First-principles data

compound	space group	functional	result
Ti4AlSnC2	P-6m2, #187	r²SCAN+SOC	formation energy from the elements -0.83 eV atom⁻¹
Gd2Mn2Si5Ge	Amm2, #38	HSE03	DOS near EF (about ±0.2 eV) 0.464 states/eV per atom; spin polarization near the Fermi level -48.58 %; highest spin moment of any atom 6.965 μ_B
Hf3S2Se3Te	Cm, #8	r²SCAN+D3(BJ)	formation energy from the elements -1.36 eV atom⁻¹
Ni2SiO4	Fd-3m	TPSS	magnetization M 0.57 μ_B/atom